First-principles data

melt-quenched amorphous InGaZnO4 (quench rate 270 K/ps), O atom (bonded to 1 In and 3 Zn; 2.71 Å from the defect) at an O vacancy (charge 0; the missing O was bonded to 1 In, 1 Ga and 2 Zn; nearest metals Ga at 1.5 Å, In at 1.9 Å, Zn at 2.2 Å, Zn at 2.5 Å and In at 3.5 Å) by r2SCAN (remark: not checked against measurements; a learned potential made the glass; with the core hole its sign may differ) → initial-state chemical shift of the O 1s binding energy from its mean in the defect-free film 0.21 eV, ΔEB(O 1s, initial state) with respect to the same site in the defect-free cell 0.25 eV